Calculated properties

[DFT-r2SCAN] MgCdS2 [Pmmn], (010) surface, 15.9 Å film: surface energy γ = 0.45 J m⁻²
[DFT-PBEsol] TiWP2 [P-3m1], Zr incorporated on the W sublattice, site fraction 1/9: energy of substitution = -1.18 eV
[DFT-r2SCAN] ordered Sr0.8Ca0.2O [I4/m], Cu incorporated on the Ca sublattice, site fraction 1/4: total magnetic moment per cell = 1 Bohr magnetons, largest on-site spin moment = 0.609 Bohr magnetons
[DFT-HSE06] Nb3B4(1 0 0) slab [Immm], 6.3 Å slab: DOS within ~0.2 eV of E_F = 0.286 states/eV per atom
[DFT-HSE06] Ti4CdCu [Pmmn]: calculated E_g = 0.00 eV
[DFT-HSE06] La2HfO5 [C2/c], neutral O monovacancy (site 3 of 3), 48 atoms/cell: calculated largest energy gap near the Fermi level = 3.420 eV, calculated HOMO-LUMO energy gap ΔE_HL = 1.456 eV
[MGGAC] A15 Mo3Sn: DOS within ~0.4 eV of E_F = 0.549 states/eV per atom
[vdW-DF] TaNb6C3N4 [Cm], neutral B interstitial defect, 42-atom simulation cell, with respect to the elemental phases (remark: doubtful: it includes the strain energy of another functional's geometry): formation energy = -1.20 eV
[DFT-PBEsol] In6Sn [R-3] (remark: doubtful): DOS within ~0.4 eV of E_F = 0.517 states/eV per atom
[DFT-r2SCAN] VPd3Au12 [P4/mmm]: lattice parameter along the a axis = 4.086 angstrom, c = 16.15 angstrom
[r²SCAN+rVV10] SrMg2Sn2(1 0 0) slab [P4/nmm], 9.5 Å slab: WF = 3.54 eV
[DFT (LDA)] CdHgS2, (100) film, about 10 Å thick ({110} on the underlying cubic axes): E_vac − E_CBM = 4.90 eV